We ran RPBE//rev-vdW-DF2 on the cyclo[CH(SiH3)CHCHCHCH](a) → cyclo[CH(SiH2)CHCHCHCH](a) + H(a) step on a Mo5Si3(110) slab with Si termination (remark: it probably has a faster way to split; no saddle was found on the path) and found that its ΔE_max of the proposed path vs. adsorbed reactant is 0.18 eV and its highest energy on the proposed pathway, relative to the vapor-phase reactant is -0.21 eV. We ran r2SCAN+rVV10//rev-vdW-DF2 on the reaction Mo((CH3)3CN)2(N(CH3)2)2* → Mo((CH3)3CN)(N(CH3)2)2* + (CH3)3CN* on Si-terminated tetragonal MoSi2(112) precovered with 4.8 CH3 per nm² (periodic surface cell of 1.65 square nanometres) (remark: the same calculation in rev-vdW-DF2 missed its lab check on clean surfaces' barriers; the surface itself rearranges; the layer rearranges into a higher form than its reference, and a lower one may exist; getting through the layer probably has a higher barrier; no saddle, and the path may rise further) and found that its ΔE_max of the proposed path vs. adsorbed reactant is 3.61 eV and its highest energy on the proposed pathway, relative to the vapor-phase reactant is 2.94 eV.